First-principles data

r2SCAN+DMFT at 600 K with a fixed double counting gives MnPd4 [I4/m] (remark: with mostly assumed scattering) a paramagnetic-state power factor at 600 K from dynamical mean-field theory of 59.5 μW/(cm K²) and a paramagnetic-state electron thermal conductivity at 600 K from dynamical mean-field theory of 36.3 W m⁻¹ K⁻¹.
r2SCAN+DMFT at 600 K with a fixed double counting gives full-Heusler Co2MnSi a paramagnetic-state power factor at 600 K from dynamical mean-field theory of 3.7 μW/(cm K²).
r2SCAN+DMFT at 600 K with a fixed double counting gives FeRh3Al4 [P4/mmm] (remark: with mostly assumed scattering) a paramagnetic-state power factor at 600 K from dynamical mean-field theory of 12.6 μW/(cm K²).
r2SCAN+DMFT at 600 K with a fixed double counting gives L12 FePt3 [Pm-3m] (remark: with mostly assumed scattering) a paramagnetic-state power factor at 600 K from dynamical mean-field theory of 4.3 μW/(cm K²) and a paramagnetic-state electron thermal conductivity at 600 K from dynamical mean-field theory of 36.3 W m⁻¹ K⁻¹.
r2SCAN+DMFT at 600 K with a fixed double counting predicts that TiMnGa2 [P4/mmm] has a paramagnetic-state power factor at 600 K from dynamical mean-field theory of 0.1 μW/(cm K²) and an electronic contribution to the thermal conductivity at 600 K (DMFT) of 11.3 W m⁻¹ K⁻¹.